Nb<sub>4</sub>Ir [I4/m] / HSE / single-crystal elastic constant C33 332.8 GPa / single-crystal elastic constant C44 64.84 GPa / polycrystalline Poisson's ratio ν (Hill average) 0.339 / longitudinal acoustic velocity (polycrystalline average) 5.473 km/s / v<sub>t</sub> (polycrystal) 2.704 km/s / Debye temperature Θ<sub>D</sub> from the average sound velocity 352.0 K
NbSnS<sub>2</sub>Se<sub>2</sub> [P-3m1] / HSE06+D3(BJ) / single-crystal elastic constant C33 55.13 GPa / single-crystal elastic constant C44 21.67 GPa / polycrystalline Poisson's ratio ν (Hill average) 0.221
Pt<sub>2</sub>AgZn [P4/mmm] / HSE / single-crystal elastic constant C33 196.2 GPa / single-crystal elastic constant C44 75.45 GPa / polycrystalline Poisson's ratio ν (Hill average) 0.354 / longitudinal acoustic velocity (polycrystalline average) 3.989 km/s / v<sub>t</sub> (polycrystal) 1.897 km/s / Debye temperature Θ<sub>D</sub> from the average sound velocity 256.3 K
LaTaGe [P4/nmm] / GGA-PBEsol / single-crystal elastic constant C33 113.2 GPa / single-crystal elastic constant C44 14.41 GPa / Drude plasma energy ħω_p averaged over directions 2.940 eV / intraband plasma frequency ω<sub>p</sub> (E ∥ ab) 3.251 eV / intraband plasma frequency ω<sub>p</sub> (E ∥ c) 2.189 eV / product of resistivity and electron mean free path, averaged over directions 21.46 10⁻¹⁶ Ω m²
IrCu3 [P-6m2] / GGA-PBEsol / single-crystal elastic constant C33 333.6 GPa / single-crystal elastic constant C44 56.72 GPa / Drude plasma energy ħω_p averaged over directions 7.131 eV / intraband plasma frequency ω<sub>p</sub> (E ∥ ab) 7.669 eV / intraband plasma frequency ω<sub>p</sub> (E ∥ c) 5.912 eV / product of resistivity and electron mean free path, averaged over directions 6.961 10⁻¹⁶ Ω m²
ScZr4TiSi4 [P4/m] / GGA-PBEsol / single-crystal elastic constant C33 200.4 GPa / single-crystal elastic constant C44 117.9 GPa / polycrystalline Poisson's ratio ν (Hill average) 0.230 / longitudinal acoustic velocity (polycrystalline average) 6.934 km/s / v<sub>t</sub> (polycrystal) 4.106 km/s / Debye temperature Θ<sub>D</sub> from the average sound velocity 519.0 K
InGa4As2Sb3 [R3m] / GGA-PBEsol / single-crystal elastic constant C33 110.9 GPa / single-crystal elastic constant C44 27.73 GPa / polycrystalline Poisson's ratio ν (Hill average) 0.264 / empirical Vickers hardness estimate 4.661 GPa / longitudinal acoustic velocity (polycrystalline average) 4.169 km/s / v<sub>t</sub> (polycrystal) 2.362 km/s
ScMo<sub>2</sub>B<sub>6</sub> [P6/mmm] / GGA-PBEsol / single-crystal elastic constant C33 368.2 GPa / single-crystal elastic constant C44 224.4 GPa / polycrystalline Poisson's ratio ν (Hill average) 0.219 / longitudinal acoustic velocity (polycrystalline average) 9.277 km/s / v<sub>t</sub> (polycrystal) 5.562 km/s / Debye temperature Θ<sub>D</sub> from the average sound velocity 887.4 K
ZrCo<sub>2</sub>BSi [I4mm] / HSE / single-crystal elastic constant C33 351.7 GPa / single-crystal elastic constant C44 171.4 GPa / polycrystalline Poisson's ratio ν (Hill average) 0.221 / longitudinal acoustic velocity (polycrystalline average) 7.787 km/s / v<sub>t</sub> (polycrystal) 4.663 km/s / Debye temperature Θ<sub>D</sub> from the average sound velocity 679.3 K
VNb<sub>3</sub>C<sub>2</sub>N<sub>2</sub> [P3m1] / GGA-PBEsol / single-crystal elastic constant C33 792.8 GPa / single-crystal elastic constant C44 128.7 GPa / polycrystalline Poisson's ratio ν (Hill average) 0.266 / longitudinal acoustic velocity (polycrystalline average) 8.399 km/s / v<sub>t</sub> (polycrystal) 4.742 km/s / Debye temperature Θ<sub>D</sub> from the average sound velocity 718.7 K
Cd<sub>5</sub>Sn<sub>3</sub>Se<sub>8</sub> [R-3m] / GGA-PBEsol / single-crystal elastic constant C33 90.58 GPa / single-crystal elastic constant C44 30.26 GPa / polycrystalline Poisson's ratio ν (Hill average) 0.323 / longitudinal acoustic velocity (polycrystalline average) 3.841 km/s / v<sub>t</sub> (polycrystal) 1.964 km/s / Debye temperature Θ<sub>D</sub> from the average sound velocity 227.8 K
RhCu<sub>4</sub> [I4/mmm] / GGA-PBEsol / single-crystal elastic constant C33 206.7 GPa / single-crystal elastic constant C44 109.7 GPa / Drude plasma energy ħω_p averaged over directions 5.971 eV / intraband plasma frequency ω<sub>p</sub> (E ∥ ab) 6.428 eV / intraband plasma frequency ω<sub>p</sub> (E ∥ c) 4.929 eV / product of resistivity and electron mean free path, averaged over directions 7.281 10⁻¹⁶ Ω m²
CaAu<sub>3</sub>B [P4mm] / GGA-PBEsol / single-crystal elastic constant C33 189.3 GPa / single-crystal elastic constant C44 2.59 GPa / polycrystalline Poisson's ratio ν (Hill average) 0.438
Hf<sub>2</sub>ZrLiN [P4/mmm] / GGA-PBEsol / single-crystal elastic constant C33 264.5 GPa / single-crystal elastic constant C44 62.39 GPa / Drude plasma energy ħω_p averaged over directions 4.636 eV / intraband plasma frequency ω<sub>p</sub> (E ∥ ab) 4.600 eV / intraband plasma frequency ω<sub>p</sub> (E ∥ c) 4.707 eV / product of resistivity and electron mean free path, averaged over directions 11.82 10⁻¹⁶ Ω m²
LaH<sub>2</sub>I [P-3m1] / rVV10 / single-crystal elastic constant C33 48.45 GPa / single-crystal elastic constant C44 9.44 GPa / polycrystalline Poisson's ratio ν (Hill average) 0.261
PtPbAsO<sub>6</sub> [P312] / HSE / single-crystal elastic constant C33 139.2 GPa / single-crystal elastic constant C44 57.97 GPa / polycrystalline Poisson's ratio ν (Hill average) 0.288 / longitudinal acoustic velocity (polycrystalline average) 5.087 km/s / v<sub>t</sub> (polycrystal) 2.775 km/s / Debye temperature Θ<sub>D</sub> from the average sound velocity 399.4 K